| Formula | Space group | Case | Functional | Result |
|---|---|---|---|---|
| Ag2 Cu1 Sb1 Se4 | I-4, no. 82 | temperature: 300 | Boltzmann equation in the hybrid HSE06 | HSE06 mean relative line width of the phonon modes at 300 K from the Peierls-Boltzmann equation 8.60 % |
| SrAg2MnV2O8 | C2/c | temperature: 300 | Boltzmann equation in the hybrid HSE06 | HSE06 mean relative line width of the phonon modes at 300 K from the Peierls-Boltzmann equation 12.05 % |
| SrMgFe(PO4)2 | P-1 | temperature: 300 | Boltzmann equation in the hybrid HSE06 | HSE06 mean relative line width of the phonon modes at 300 K from the Peierls-Boltzmann equation 7.61 %; wave-like tunneling fraction of κL at 300 K from the Boltzmann transport equation with HSE06 49.95 % |
| O6 Pb4 Ti1 | Cc, no. 9 | - | Boltzmann equation in the hybrid HSE06 | HSE06 mean relative line width of the phonon modes at 300 K from the Peierls-Boltzmann equation 18.53 % |
| Ni1 O4 S1 | Cmcm, no. 63 | temperature: 300 | Boltzmann equation in the hybrid HSE06 | HSE06 mean relative line width of the phonon modes at 300 K from the Peierls-Boltzmann equation 1.56 %; wave-like tunneling fraction of κL at 300 K from the Boltzmann transport equation with HSE06 3.07 % |
| orthorhombic Ni3(AsO4)2 | - | temperature: 300 | Boltzmann equation in the hybrid HSE06 | HSE06 mean relative line width of the phonon modes at 300 K from the Peierls-Boltzmann equation 1.40 %; wave-like tunneling fraction of κL at 300 K from the Boltzmann transport equation with HSE06 3.00 % |
| Ag2 Pd6 S1 | Fm-3m, no. 225 | temperature: 300 | Boltzmann equation in the hybrid HSE06 | HSE06 mean relative line width of the phonon modes at 300 K from the Peierls-Boltzmann equation 3.06 %; wave-like tunneling fraction of κL at 300 K from the Boltzmann transport equation with HSE06 12.99 % |
| Bi1 Sb1 | R3m, no. 160 | temperature: 300 | Boltzmann equation in the hybrid HSE06+D3 | HSE06 mean relative line width of the phonon modes at 300 K from the Peierls-Boltzmann equation 0.91 %; wave-like tunneling fraction of κL at 300 K from the Boltzmann transport equation with HSE06 0.53 % |
| Cr1 Fe1 Mg1 O4 | P4122, no. 91 | temperature: 300 | Boltzmann equation in the hybrid HSE06 | HSE06 mean relative line width of the phonon modes at 300 K from the Peierls-Boltzmann equation 0.60 %; wave-like tunneling fraction of κL at 300 K from the Boltzmann transport equation with HSE06 1.70 % |
| As3 Ga5 Te3 | Pmm2, no. 25 | temperature: 300 | Boltzmann equation in the hybrid HSE06 | HSE06 mean relative line width of the phonon modes at 300 K from the Peierls-Boltzmann equation 0.91 % |
| Lu1 O4 W1 | P2/c, no. 13 | temperature: 300 | Boltzmann equation in the hybrid HSE06 | HSE06 mean relative line width of the phonon modes at 300 K from the Peierls-Boltzmann equation 2.25 %; wave-like tunneling fraction of κL at 300 K from the Boltzmann transport equation with HSE06 5.37 % |
| F6 Ni1 Pb1 | R-3, no. 148 | temperature: 300 | Boltzmann equation in the hybrid HSE06 | HSE06 mean relative line width of the phonon modes at 300 K from the Peierls-Boltzmann equation 4.03 %; wave-like tunneling fraction of κL at 300 K from the Boltzmann transport equation with HSE06 7.19 % |
| Ba3 O7 Sr4 | Immm, no. 71 | - | Boltzmann equation in the hybrid HSE06 | HSE06 mean relative line width of the phonon modes at 300 K from the Peierls-Boltzmann equation 8.04 % |
| B2 Eu1 S4 | P21/c, no. 14 | temperature: 300 | Boltzmann equation in the hybrid HSE06 | HSE06 mean relative line width of the phonon modes at 300 K from the Peierls-Boltzmann equation 1.70 %; wave-like tunneling fraction of κL at 300 K from the Boltzmann transport equation with HSE06 12.00 % |
| CuMgV2O7 | Cc | temperature: 300 | Boltzmann equation in the hybrid HSE06 | HSE06 mean relative line width of the phonon modes at 300 K from the Peierls-Boltzmann equation 3.17 %; wave-like tunneling fraction of κL at 300 K from the Boltzmann transport equation with HSE06 26.51 % |
| As2 Ba1 Ga2 O7 | R32, no. 155 | - | Boltzmann equation in the hybrid HSE06 | HSE06 mean relative line width of the phonon modes at 300 K from the Peierls-Boltzmann equation 28.72 % |